First-principles data

Task: estimate the PBEsol result for the (10-11) surface of Ni2AuSn2Sb2 in No. 166 (11.0 Å thick film).
Answer: work function 4.34 eV

Task: estimate the r2SCAN result for the (010) surface of Ta6W5Mo in No. 71 (6.8 Å thick film).
Answer: work function 4.87 eV

Q: What does PBEsol give for the (100) surface of InGaBSb3 in Imm2 (8.3 Å film)?
A: The work function is 4.40 eV.

Q: What does r2SCAN give for the (101) surface of Zr4GeSi in P4/mcc (8.3 Å film)?
A: The work function is 3.34 eV.

Task: estimate the r2SCAN+SOC result for the (101) surface of Sc5Ru4In in No. 123 (9.4 Å thick film).
Answer: work function 3.60 eV

Q: What does PBEsol give for the (11-20) surface of Sc2SbS in No. 166 (9.5 Å thick film)?
A: The work function is 3.82 eV.

Q: What does TM give for the (110) surface of MgGa in No. 63 (11.0 Å thick film)?
A: The work function is 3.46 eV.

Task: estimate the HISS result for the (100) surface of TiCo2NiSi2 in No. 31 (5.4 Å thick film).
Answer: work function 4.62 eV

Task: estimate the LDA result for a film with its surfaces parallel to the (10-10) planes of BaCu2Al (~7 Å thick, indexed on the ordered crystal's axes, outermost Cu replaced by Ag).
Answer: work function 3.51 eV

Q: What does vdW-DF-cx give for the (010) surface of MoRuAl4 in No. 65 (12.7 Å thick film)?
A: The work function is 3.68 eV.

Q: What does r2SCAN give for the (100) surface of ZrPd2Al5 in I4/mmm (8.2 Å film)?
A: The work function is 4.54 eV.

Q: What does r2SCAN give for the (100) surface of CaPt2AlGe in No. 129 (8.2 Å thick film)?
A: The work function is 3.92 eV.

Q: What does r2SCAN give for a (100) film of Ir4Al (about 9 Å thick ({310} on the underlying cubic axes), with Co for the outermost Ir)?
A: The work function is 4.67 eV.

Q: What does r2SCAN give for the (001) surface of FeNiSe4 in No. 14 (11.5 Å thick film) (remark: doubtful)?
A: The work function is 4.80 eV.

Q: What does optB88-vdW give for the (101) surface of Nb3Pd2 in No. 139 (5.5 Å thick film)?
A: The work function is 4.51 eV.

Q: What does HSE06+D3(BJ) give for a sheet of VSn2Se6 in R-3 (1 layer) (remark: not the ground state; doubtful)?
A: The work function is 5.92 eV.